First-principles data

Task: estimate the PET-OMat-S (machine-learned potential) result for GaNi2As (Pmn21, no. 31).
Answer: shear modulus (Hill average) 49.85 GPa and Young's modulus (Hill average) 132.5 GPa

Task: estimate the DFT (PBE) result for SnCs2Cl2I4 (I4/mmm, no. 139).
Answer: highest zone-centre vibration of the computed cell 252.6 cm⁻¹

Task: estimate the DFT (PBEsol) result for a nanosheet of GaAlPBr.
Answer: mean distance to the nearest neighbour 2.457 Å, height between the outermost atoms 8.832 Å, lattice constant a 3.600 Å, lattice constant b 4.913 Å, mean distance from Al to its 4 nearest neighbours 2.404 Å and mean distance from Ga to its 4 nearest neighbours 2.596 Å

Task: estimate the DFT (PBEsol) result for HfY3 (Imm2, no. 44).
Answer: volume 28.0 Å³ per atom